Simulation summary

Formula	Space group	Case	Method	Remark	Result
Ag3Au2InSn2	Pm, monoclinic	-	r²SCAN	-	lattice constant a 5.676 Å; lattice constant b 4.169 Å; lattice constant c 7.116 Å; density 10.71 g/cm³; mean distance to the nearest neighbour 2.831 Å; β of the conventional cell 99.94 °
Ba2MnVSb4	I-4m2, tetragonal	-1.5% biaxial strain parallel to (001)	GGA-PBEsol	not the ground state; doubtful	lattice constant a 4.281 Å; lattice constant c 24.81 Å; density 6.339 g/cm³; mean distance to the nearest neighbour 2.975 Å; shortest distance from Ba to its first shell of neighbours 3.481 Å; longest distance from Ba to its first shell of neighbours 3.563 Å